Simulation summary

Mg3Zn [P63/mmc] | r²SCAN | min. plasma freq. over all directions: 5.99 eV | largest principal plasma frequency: 6.42 eV | RMS Fermi velocity v_F,rms: 9.94 10⁵ m/s | ρ_0λ: 13.0 10⁻¹⁶ Ω m² | ρλ along the best axis: 12.7 10⁻¹⁶ Ω m² | worst-axis ρλ product: 13.8 10⁻¹⁶ Ω m²
Ni3Sn-type AlLa3 | r²SCAN | min. plasma freq. over all directions: 2.96 eV | largest principal plasma frequency: 3.78 eV | RMS Fermi velocity v_F,rms: 3.60 10⁵ m/s | ρ_0λ: 15.1 10⁻¹⁶ Ω m² | ρλ along the best axis: 13.2 10⁻¹⁶ Ω m² | worst-axis ρλ product: 21.0 10⁻¹⁶ Ω m²